Calculated properties

We ran DFT-HSE06 on interstitial H near the interface of orthorhombic Hf0.5Zr0.5O2(100) on amorphous SiO2 (0.9 Å into the amorphous SiO2 from interface 1, bonded to 1 O at charge +1, bonded to 1 Si at charge -1) (remark: one site in one model; the H stays a proton, with its electrons on the stack's own atoms; this method missed its lab check) and found that its isotropic 91Zr hyperfine splitting constant of the atom bearing the most spin density, in the 0 charge state is 12.4 MHz. When interstitial H near the interface of amorphous ZrO2 on amorphous Al2O3 (5.8 Å into the amorphous ZrO2 from interface 2, bonded to 1 O at charge +1, bonded to 2 Zr at charge -1) is calculated with DFT-HSE06 (remark: one site in one model; the H stays a proton, with its electrons on the stack's own atoms; this method missed its lab check), the isotropic 91Zr hyperfine splitting constant of the atom bearing the most spin density, in the 0 charge state is 16.6 MHz. When interstitial H near the monoclinic ZrO$_{2}$(001)/amorphous SiO$_{2}$ interface (depth of 0.9 Å in amorphous SiO$_{2}$ from interface 1, 1 O neighbor(s) in charge state +1, 1 Si neighbor(s) in charge state -1) is calculated with DFT-HSE06 (remark: one site in one model; the H stays a proton, with its electrons on the stack's own atoms; this method missed its lab check), the isotropic 91Zr hyperfine splitting constant of the atom bearing the most spin density, in the 0 charge state is 77.6 MHz.